Computed values

r2SCAN meta-GGA predicts that a Ga atom (bonded to 5 O; 3.89 Å from the defect) at an O vacancy holding two H (charge 0; as two H on metals; the missing O was bonded to 1 In, 1 Ga and 1 Zn; nearest metals Zn at 2.6 Å, In at 2.6 Å, Ga at 2.7 Å, Zn at 2.9 Å and Zn at 3.2 Å) in InGaZnO4 (amorphous, low density, 5.53 g/cm³) (remark: such values missed their lab check; a learned potential made the glass) has a quadrupole coupling C_Q of ⁷¹Ga of 10.9 MHz and a field-gradient asymmetry η of 0.53.